First-principles data

Compound  System  Functional  Remark  Intensity-weighted centroid of the harmonic frequencies [cm-1]
(101) surface of α-cristobalite SiO2 with 4.9 Q³ silanols/nm²  band of the rock of CH3 bonded to C (the lower in wavenumber of 2 such; 2 modes per cell) at the reacting site after the step O-H* + Hf(MeCp)2Me(OMe) → O-Hf(MeCp)2Me* + MeOH, 1.6 nm² surface cell  PBEsol  such values missed their lab check in r2SCAN+rVV10; the product may have lower forms  949